Simulation summary

PBE0-D3(BJ) run on gaseous NbO(OH)3 finished: shortest Nb-O distance, centre to ligand = 1.692 angstrom, r_max(Nb–O), central atom to ligand = 1.903 angstrom, intrinsic atomic orbital partial charge on the central niobium = 1.77 e, QTAIM charge on the central Nb = 2.74 e
HSE06 + Boltzmann transport with a constant mean free path run on LuNi2Ge2 (space group I4/mmm), r2SCAN structure (remark: the same calculation in r2SCAN missed its lab check; the mean Hall coefficient's sign depends on the scattering that is assumed) finished: initial slope dρ_H/dB of the ordinary Hall resistivity for B ∥ a at 295 K (negative if electron-like) = 0.452 ×10⁻¹⁰ m³/C, low-field ordinary Hall coefficient RH at 295 K for B ∥ c = -0.780 ×10⁻¹⁰ m³/C, ordinary ⟨RH⟩ (295 K, B → 0, orientation average) = 0.042 ×10⁻¹⁰ m³/C
RPBE//rev-vdW-DF2 run on reaction MoO2(acac)2* → MoO2(CH3C(O)CC(CH3)O)(acac)* + H* on Mo(110) precovered with 11.4 Si per nm², 1.75 nm² cell, acac: acetylacetonate (remark: the barrier may be too high, as the path starts above the reactants' lowest state) finished: forward activation barrier from the adsorbed reactant = 3.37 eV, ETS − E(gas-phase reactant) = 1.74 eV
PBEsol ΔSCF on r2SCAN+rVV10 geometries run on β-Si3N4(0001) slab terminated by 6.0 NH2 and 6.0 NH per square nanometer of surface, C atom (in C5H13O2Si; bonded to 2 H and 2 C) of the adsorbed product of the step N-H* + Si(nPr)(OMe)3 → N-Si(nPr)(OMe)2* + MeOH, θ = 0.67 nm⁻² (remark: not checked against measurements; the product may have lower forms) finished: core-level C 1s binding-energy shift (relative to C bonded to 2 H and 2 C in gaseous Si(nPr)(OMe)3) = -1.37 eV
r2SCAN on HSE06 geometries run on α-quartz silicon dioxide (space group P3221, trigonal), Nb incorporated on the Si sublattice, charge 0, spin 1/2, about C2 symmetry, nucleus: O with 1 Si at 1.61 Å and 1 Nb at 1.89 Å, 1.89 Å from the atom with the most spin, mean of 2 alike (remark: in a test radical the isotropic part was over 25% off the all-electron value) finished: a_iso(¹⁷O) = -2.53 MHz, A_dip(¹⁷O) (A∥ = A_iso + 2A_dip) = -7.59 MHz
HSE06+rVV10 on r2SCAN+rVV10 geometries run on single Sn atom on Se-deficient freestanding monolayer GaSe, one Se atom removed from the top surface (remark: not checked against measurements; may not be converged; assumes that the spin changes freely) finished: permeation barrier across the sheet, referenced to the lowest-energy site = 2.73 eV
PBE0-D3(BJ) run on gaseous GaCl3(NH2Me) finished: μ = 6.34 D, E_HOMO = -8.58 eV, calculated E_gap (HOMO-LUMO) = 7.55 eV, E_ZPVE = 189.5 kJ/mol, absolute entropy at 298 K (standard state) = 412 J/(mol K), harmonic frequency of the mode with the highest IR intensity = 417 cm^-1
DFT-PBEsol run on Σ9 (771)/(-5-57)[1-10] asymmetric tilt grain boundary in diamond-cubic Si (remark: not checked against measurements; a lower structure may exist; may depend on the cell's size) finished: grain boundary energy per unit area = 0.439 J/m2
PBEsol on HSE06 geometries run on (110) silicon with HfO2 over an interlayer of SiO2, interstitial O (charge -2; 0.8 Å into the amorphous HfO2 from the SiO2/HfO2 interface nearest the channel's lower face; nearest its centre are O at 0.0 Å, Hf at 2.0 Å and Hf at 2.1 Å) in a stack (remark: atoms' shifts narrowly missed their lab check; one small model of the interface; includes a wider rearrangement of the stack) finished: defect-induced initial-state O 1s CLS of a single atom at 3.3 Å from the centre of the defect = -0.76 eV, defect-induced initial-state O 1s CLS of a single atom at 3.5 Å from the centre of the defect = -0.26 eV, defect-induced initial-state O 1s CLS of a single atom at 3.6 Å from the centre of the defect = -0.18 eV, defect-induced initial-state Hf 4f CLS of a single atom at 3.6 Å from the centre of the defect = -0.49 eV
DFT-PBEsol run on N substituting for O in a stack of amorphous HfO2 sandwiched between TaN(001) electrodes, with 4.8 nm⁻² of excess O, 2.1 Å from the outermost atomic plane of the electrode at interface 1, coordinated by 2 Hf and 1 Ta, 8.0×10¹³ cm⁻² (remark: one site in one model; includes a wider rearrangement of the stack; only its sign was checked against measurements) finished: shift in electron barrier height (positive if the EWF increases) = 0.05 eV
rev-vdW-DF2//r2SCAN+rVV10 run on Ru(0001) at a terrace loading of 1.0 F/nm², etch step *RuF4 + *F → RuF5(g) (the Ru is an adatom, and takes F from the terrace), simulation cell with a 1.01 nm² cross-section parallel to the surface (remark: not checked against measurements; its electronic state is in doubt) finished: reaction energy to the adsorbed product in its most stable configuration found = 0.36 eV
DFT-r2SCAN run on amorphous InGaZnO4 (cooled at 3 K/ps), Ga atom (bonded to 4 O at 1.80 to 1.90 Å) (the higher in coupling of 2 such), defect-free, quenched sample 1 (remark: such values missed their lab check; a learned potential made the glass) finished: C_Q (e²qQ/h) of ⁷¹Ga = 19.6 MHz, EFG tensor asymmetry = 0.84
RPBE//rev-vdW-DF2 run on the reaction Ni(CH3CH(CH3)NC(CH2)NCH(CH3)CH3)(iPr-amd)* → Ni(iPr-amd)* + CH3CH(CH3)NC(CH2)NCH(CH3)CH3* on Si-terminated NiSi2(111), iPr-amd: N,N'-diisopropylacetamidinate (remark: close to its periodic image, so may depend on the cell's size) finished: forward activation barrier from the adsorbed reactant = 0.09 eV
RPBE//rev-vdW-DF2 run on (310)-oriented copper dialuminide surface (space group I4/mcm, tetragonal), outer planes as cut: Al/Al/Cu2/Al at depths of 0.0/0.1/0.4/0.6 Å, axes: 6.0 × 6.0 × 4.9 Å (remark: not checked against measurements) finished: workfunction = 4.32 eV
rev-vdW-DF2 run on B in place of one Si atom 0.6 Å below the Ni-terminated δ-Ni2Si(100) surface, axes b < a < c (remark: this method missed its lab check on pure metals) finished: segregation energy relative to the equivalent site 3.5 Å below the surface (negative if this site is favored) = 0.29 eV
PBEsol ΔSCF on r2SCAN+rVV10 geometries run on pristine tungsten (110) substrate, Si atom (in H7NSi3; bonded to 3 H and N, and to 2 W of the surface) of reacted trisilylamine (split into H8NSi3 (on W) and H (on W)), θ = 0.88 nm⁻² (remark: not checked against measurements; other products may be lower) finished: Si 2p3/2 binding energy shift relative to Si bonded to 3 H and N in gas-phase SiH3(NSi2H6), with the work function of the adsorbate-free surface added = -1.71 eV
PBEsol (partly with r2SCAN force constants) + T-matrix and Boltzmann transport run on magnesia, N interstitial, -1 charge state, 1 × 10²⁰ defects per cm³, excluding phonon scattering by free carriers (remark: the same calculation in r2SCAN missed its lab check on dopants that give free carriers; the defect's scattering is probably a little low; rough, as an atom is too loosely held to be harmonic) finished: lattice contribution to thermal conductivity at 300 K including boundary scattering with Lb = 20 nm = 15.6 W/mK, lattice contribution to thermal conductivity at 300 K including boundary scattering with Lb = 100 nm = 23.3 W/mK, lattice contribution to thermal conductivity at 300 K including boundary scattering with Lb = 1000 nm = 28.8 W/mK
ωB97X-D3(BJ) run on gaseous As(OEt), name: ethoxoarsenic finished: charge on the As atom from Hirshfeld population analysis (HPA) = 0.13 e, Hirshfeld group charge q(OEt) = -0.13 e, Hirshfeld spin density on As = 1.77, Hirshfeld spin population of the ethoxide ligand = 0.23
scalar-relativistic PBE0 run on single gas-phase pair of neutral Ga and Sb atoms, most stable electronic state found, E = 0 for the dissociated atoms (remark: not checked against measurements) finished: interaction energy at a separation of 0.3 Å = 9601.2 eV, interaction energy at a separation of 0.35 Å = 6456.2 eV, interaction energy at a separation of 0.4 Å = 4552.0 eV, interaction energy at a separation of 0.45 Å = 3228.7 eV, interaction energy at a separation of 0.5 Å = 2300.6 eV, interaction energy at a separation of 0.6 Å = 1262.3 eV
rev-vdW-DF2 on r2SCAN+rVV10 geometries run on Si52N56H16 supercell representing Si-rich amorphous SiN:H with 13 at% H, reaction Si-N + NH3 → Si-NH2 + H-N of one molecule with one Si-N bond, at one 1.83 Å bond picked for a low product, with the attacked Si bonded to 3 N and 1 Si, and the leaving N to 3 Si at angles of 114° and 125° to the bond (remark: the same calculation in r2SCAN+rVV10 missed its lab check on reaction energies; the glass is a bond-switching model) finished: net reaction energy E_rxn (reference: molecule in vacuum and empty glass matrix, negative values favorable) = -0.61 eV
DFT-HSE06 run on monoclinic hafnium dioxide (space group P21/c, monoclinic), F incorporated on the O sublattice adjacent to the F interstitial, lowest formation energy configuration for each q (remark: not checked against measurements) finished: hydrostatic strain-induced shift in formation energy for charge state q = 0 at ΔV/V = -1.5% = 20 meV, hydrostatic strain-induced shift in formation energy for charge state q = 0 at ΔV/V = +1.5% = -16 meV, change in defect formation energy at -2% biaxial strain in the (001) plane for charge state 0 = -39 meV, change in defect formation energy at +2% biaxial strain in the (001) plane for charge state 0 = -26 meV, ΔEf (q = 0) at -1% strain under uniaxial stress along [100] = -42 meV, ΔEf (q = 0) at +1% strain under uniaxial stress along [100] = 29 meV
HSE06 + Boltzmann transport with a constant mean free path run on Pd2As (space group Cmc21, orthorhombic), r2SCAN cell and atomic positions, with b > c > a (remark: the same calculation in r2SCAN missed its lab check) finished: Hall carrier density at 295 K from the absolute value of the average Hall coefficient = 2.08 ×10²² cm⁻³, Hall mobility μH at 295 K per nanometer of mean free path = 1.09 cm2/V·s
DFT-r2SCAN run on planar-constrained hexagonal h-AlN with 8.33% of the cations replaced by In, zero pressure, one Al44In4N48 SQS (remark: not checked against measurements) finished: energy referenced to the wurtzite polymorph = 276.1 meV per formula unit
DFT-HSE06 run on alpha-aluminium oxide (space group R-3c, rhombohedral), N incorporated on the O sublattice adjacent to the H interstitial, charge -1, spin 1/2, about C1 symmetry, nucleus: O with 4 Al at 1.83 to 2.00 Å and 1 H at 2.02 Å, 2.02 Å from the atom with the most spin (remark: this charge is never the stable one) finished: a_iso(¹⁷O) = -40.9 MHz, A_dip(¹⁷O) (A∥ = A_iso + 2A_dip) = -10.0 MHz, CQ(¹⁷O) = 1.93 MHz, asymmetry parameter of the electric-field-gradient (EFG) tensor = 0.27, Voronoi spin population of the atom = 0.055 electrons, atomic s spin population ρs (PAW sphere) = 0.005 electrons
DD-RSH-CAM run on C (space group Fd-3m), interstitial Fe (remark: a lower state may be missing; less sure for a partly filled d or f shell; this method missed its lab check) finished: donor level (1+/0) above Ev = 1.55 eV, donor level (1+/0) below Ec = 4.01 eV, acceptor level (0/1-) above Ev = 4.10 eV, acceptor level (0/1-) below Ec = 1.46 eV
detailed balance with unit sticking on r2SCAN+rVV10//rev-vdW-DF2 run on AlHI2 adsorbed on Al/Co-terminated CoAl(110) (remark: the same calculation in rev-vdW-DF2 missed its lab check on binding energies; an adsorbate has partly split; some starts fell apart, so it may be short-lived; the slab's lower magnetic state isn't used) finished: log10 of the thermal desorption rate constant k_des in s⁻¹ at 200 °C = -22.7, log10 of the thermal desorption rate constant k_des in s⁻¹ at 300 °C = -15.8, log10 of the thermal desorption rate constant k_des in s⁻¹ at 400 °C = -10.9
ωB97M-V/SMD//B3LYP-D4 run on wet-etch step in which HF and H3O⁺ in water jointly break the Si-N bond of the SiCN cluster model Si(CH3)(NH2)2-NHSiH3, 3 more waters included explicitly, 1 mol dm⁻³ etchant with its components already associated, proceeds associatively (remark: this method missed its lab check) finished: relative Gibbs energy of the pre-reactive complex (25 °C, separated reactants as zero) = -36.5 kJ/mol, relative Gibbs energy of TS1 (Si-F formation, 25 °C, separated reactants taken as zero) = -29.3 kJ/mol, Gibbs free energy of the first intermediate (adduct) relative to the separated reactants at 25 °C = -104.2 kJ/mol, second-intermediate free energy referenced to the free reactants (adduct, 25 °C) = -52.2 kJ/mol, Gibbs free energy of the third intermediate (adduct) relative to the separated reactants at 25 °C = -87.2 kJ/mol, Gibbs free energy of the product complex relative to the separated reactants at 25 °C = -142.0 kJ/mol
harmonic transition-state theory on r2SCAN+rVV10//rev-vdW-DF2 run on elementary step SiHF2* + * → SiF2* + H* on Rh(111) (remark: the same calculation in rev-vdW-DF2 missed its lab check on barriers; the saddle is mainly another motion than the bond's breaking; the slab's lower magnetic state isn't used) finished: log10 k_fwd (s⁻¹) at 200 °C = 11.9, log10 k_fwd (s⁻¹) at 300 °C = 12.0, log10 k_fwd (s⁻¹) at 400 °C = 12.0, log10 of the site-normalized backward rate constant in s⁻¹ at unit coverages, 300 °C = 2.0
r2SCAN+rVV10 run on wurtzite GaN with Mg on 8.33% of the cation sites and Ti on 8.33% of the cation sites, (0001) film at +2% biaxial strain, one quasi-random Ga40Mg4Ti4N48 cell finished: Q_Bader(Ga), mean = 1.65 e, Q_Bader(Mg), mean = 1.70 e, Q_Bader(Ti), mean = 2.05 e, Q_Bader(N), mean = -1.69 e
RPBE//r2SCAN+rVV10 run on TiN(100), bare before modification, with each of 2.8 N per nm² replaced by 2 O, removal of one surface atom as TiO(g), simulation cell with a 0.71 nm² cross-section parallel to the surface (remark: not checked against measurements; a rebuilt layer, which a real surface needn't reach; an upper bound) finished: lowest removal energy found among the sites, with any ligands supplied by the surface = 5.21 eV
harmonic transition-state theory on optB88-vdW//rev-vdW-DF2 run on the reaction cyclo[C(CHCH3)CHCHCHCH]* + O* → cyclo[C(CHCH2)CHCHCHCH]* + OH* on Ir(211) (remark: the same calculation in rev-vdW-DF2 missed its lab check on barriers) finished: log10(kf/s⁻¹) at 200 °C, per site at unit coverages = 0.2, log10(kf/s⁻¹) at 300 °C, per site at unit coverages = 2.4, log10(kf/s⁻¹) at 400 °C, per site at unit coverages = 4.0, log10 of the site-normalized backward rate constant in s⁻¹ at unit coverages, 300 °C = 0.9
rev-vdW-DF2 run on zirconium fluoride (space group P21/c, monoclinic) (remark: not checked against measurements) finished: formation enthalpy = -3.84 eV atom⁻¹ [experiment: ZrF4 (monoclinic, C2/c): formation enthalpy = -1911.3 kJ/mol, or -3.9619 eV/atom (298 K)]